According to ωB97M-V/SMD//B3LYP-D4, the second transition state in the aqueous cleavage of the Si-O bond of Si(OH)3-OH by water (helped by NH4⁺) (3 further explicit waters, etchant at 1 mol/L, associative path; at this point: Si-O breaks and H transfer) has a Si-O Wiberg bond order (bond to the leaving group) of 0.42, an intrinsic atomic orbital charge on the central Si of 1.88 e and an intrinsic atomic orbital charge on the leaving O of -0.77 e.